First-principles data

According to r2SCAN shifted to the HSE06 gap, ZnPO3F (P-1, No. 2) has a refractive index at 589 nm (at 32° from c) of 1.51, a refractive index at 589 nm (at 55° from b) of 1.54 and a refractive index at 589 nm (at 18° from a) of 1.55. At the r2SCAN shifted to the HSE06 gap level, the lanthanum rhodium hydride LaRhH4 (Immm, No. 71) shows a refractive index at 589 nm (along a) of 2.94, a refractive index at 589 nm (along b) of 3.44 and a refractive index at 589 nm (along c) of 2.96. According to r2SCAN+U shifted to the HSE06 gap, MnO(SO4) (Pnma) has a refractive index at 589 nm (along a) of 2.77, a refractive index at 589 nm (along b) of 2.74 and a refractive index at 589 nm (along c) of 2.17. At the r2SCAN+U shifted to the HSE06 gap level, MnFe7(PO4)8 (Pm, No. 6) shows a refractive index at 589 nm (along b) of 1.87, a refractive index at 589 nm (at 15° from a) of 1.87 and a refractive index at 589 nm (at 15° from c) of 1.93. At the r2SCAN+U shifted to the HSE06 gap level, InCr(BO3)2 (R-3, No. 148) shows a refractive index at 589 nm (across c) of 1.93 and a refractive index at 589 nm (along c) of 1.83. At the r2SCAN+rVV10 shifted to the HSE06 gap level, the sodium calcium scandium chloride NaCa2ScCl8 (P2/m, No. 10) shows a refractive index at 589 nm (at 35° from c) of 1.72, a refractive index at 589 nm (at 35° from a) of 1.74 and a refractive index at 589 nm (along b) of 1.75. At the r2SCAN+U+rVV10 shifted to the HSE06 gap level, Mo(SO4)2 (P-1, No. 2) shows a refractive index at 589 nm (at 51° from c) of 1.70, a refractive index at 589 nm (at 31° from b) of 2.06 and a refractive index at 589 nm (at 7° from a) of 3.41. At the r2SCAN+rVV10 shifted to the HSE06 gap level, the cesium strontium bismuth antimonide Cs2Sr2BiSb (P4mm, No. 99) shows a refractive index at 589 nm (across c) of 3.19 and a refractive index at 589 nm (along c) of 3.40. According to r2SCAN shifted to the HSE06 gap, Sr3Sc2O5Cl2 (I4/mmm) has a refractive index at 589 nm (across c) of 1.89 and a refractive index at 589 nm (along c) of 1.88. At the r2SCAN shifted to the HSE06 gap with spin–orbit coupling level, Pb(BF4)2 (C2/m) shows a refractive index at 589 nm (perpendicular to the ab plane) of 1.53, a refractive index at 589 nm (along a) of 1.54 and a refractive index at 589 nm (along b) of 1.54. At the r2SCAN+rVV10 shifted to the HSE06 gap level, C16H14 (P21, No. 4) shows a refractive index at 589 nm (at 39° from c) of 1.83, a refractive index at 589 nm (along b) of 1.92 and a refractive index at 589 nm (at 19° from a) of 2.03. According to r2SCAN+rVV10 shifted to the HSE06 gap, the strontium bismuth fluoride Sr5Bi3F (I4/mcm, No. 140) has a refractive index at 589 nm (across c) of 3.94 and a refractive index at 589 nm (along c) of 3.75. According to r2SCAN shifted to the HSE06 gap, SrGdAgS3 (C2/m) has a refractive index at 589 nm (at 6° from a) of 2.58, a refractive index at 589 nm (nearly perpendicular to the ab plane) of 2.62 and a refractive index at 589 nm (along b) of 2.64. According to r2SCAN shifted to the HSE06 gap, Na3WO4Cl (P4/nmm, No. 129) has a refractive index at 589 nm (across c) of 1.70 and a refractive index at 589 nm (along c) of 1.73. According to r2SCAN shifted to the HSE06 gap, Nd2Si2O7 (P21/c, No. 14) has a refractive index at 589 nm (along b) of 1.82, a refractive index at 589 nm (at 28° from a) of 1.83 and a refractive index at 589 nm (at 46° from c) of 1.85. At the r2SCAN shifted to the HSE06 gap level, the potassium lithium zirconium oxide K2Li14Zr3O14 (Immm, No. 71) shows a refractive index at 589 nm (along a) of 1.79, a refractive index at 589 nm (along b) of 1.79 and a refractive index at 589 nm (along c) of 1.78.